DFT results

Formula, Case, Method, Transition-state energy relative to the gas-phase reactant [eV], "Transition-state energy relative to that on the clean surface, both referenced to the gas phase [eV]"
the reaction IrCp(CO)2* → Ir(cyclo[CCHCHCHCH])(CO)2* + H* on Ir(211) precovered with 5.5 H per nm², 1.82 nm² cell, RPBE//rev-vdW-DF2, -0.51, 1.51